Computed values

According to r2SCAN+rVV10, a shorted capacitor of tetragonal (P4mm) KNbO3 (001) between V(001) electrodes (16 cation planes thick, ending in NbO2 below and KO above, bcc V strained to fit the film, abrupt single-domain model, polarized away from the top interface, planes counted from the interface that the polarization points away from) (remark: not checked against measurements; the electrode is strained by up to 5.8%) has a mean cation Bader charge in cation plane 7 of 0.83 e, a mean cation Bader charge in cation plane 8 of 2.84 e, a mean cation Bader charge in cation plane 9 of 0.83 e, a mean cation Bader charge in cation plane 10 of 2.84 e, a mean cation Bader charge in cation plane 11 of 0.83 e and a mean cation Bader charge in cation plane 12 of 2.84 e.

According to r2SCAN+rVV10, a shorted FeCAP made of (001)-oriented Pca21 Hf0.5Zr0.5O2 and W(110) electrodes (8 cation planes thick, ordered alloy, bcc W strained to fit the film, abrupt single-domain model, polarization counted from cubic fluorite, with V in place of all the outermost cations and 1/2 O added for each outermost cation at its top interface, polarized away from the top interface, planes counted from the interface that the polarization points away from) (remark: not checked against measurements) has a mean cation Bader charge in cation plane 7 of 2.66 e and a mean cation Bader charge in cation plane 8 of 2.30 e.

According to r2SCAN+rVV10, a shorted capacitor of wurtzite AlN (0001) between Pd(001) electrodes (8 cation planes thick, fcc Pd strained to fit the film, abrupt single-domain model, planes counted from the interface that the polarization points away from) (remark: not checked against measurements) has a mean cation Bader charge in cation plane 7 of 2.39 e and a mean cation Bader charge in cation plane 8 of 2.31 e.

At the r2SCAN+rVV10 level, a shorted capacitor of polar (Pca21) HfO2 (001) between Pt(110) electrodes (8 cation planes thick, fcc Pt strained to fit the film, abrupt single-domain model, polarization counted from cubic fluorite, polarized from bottom to top, with one O moved from the film's outermost layer into the electrode at the top interface, one per 79 Å², neutral cell, planes counted from the interface that the polarization points away from) (remark: not checked against measurements; the electrode is strained by up to 6.2%; an electrode reconstructed; the defect may be spread over several sites) shows a mean cation Bader charge in cation plane 7 of 2.65 e and a mean cation Bader charge in cation plane 8 of 2.46 e.